Formula	Case	Functional	Remark	Nuclear quadrupole coupling constant C_Q of ⁷¹Ga [MHz]	Asymmetry parameter η of the electric field gradient tensor
amorphous oxide with a metal composition of In:Ga:Zn = 2:3:1	Ga atom (bonded to 4 O at 1.83 to 1.93 Å), non-defective cell, melt-quench realization 3	r²SCAN	such values missed their lab check; a learned potential made the glass; the sign means little, as η is near 1	-17.4	0.99